Formula	Space group	Case	Theory	Remark	Highest phonon wavenumber at q = 0 (without LO–TO splitting) [1/cm]
W2PtAl5	P4/mmm	-	DFT-PBEsol	without LO-TO splitting	357
GaIn2As3	I-4m2	-	DFT-PBEsol	without LO-TO splitting	241
Janus SnSSe	P3m1	+2% biaxial strain in the (0001) plane	PBE+D3(BJ)	without LO-TO splitting	292
L12 Ir3Hf	-	-	DFT-PBEsol	without LO-TO splitting	179